Within PBEsol on HSE06 geometries, Ta on Hf's site next to Zr on Hf's site in HfO2 (Pca21) (charge -1, spin 1, about C1 symmetry) (remark: the electron may be partly the host's own) is found to have a combined contribution of all hafnium atoms to the net spin magnetisation of 0.25 electrons, a combined contribution of all oxygen atoms to the net spin magnetisation of 0.56 electrons, a combined contribution of all tantalum atoms to the net spin magnetisation of 1.09 electrons and a combined contribution of all zirconium atoms to the net spin magnetisation of 0.10 electrons.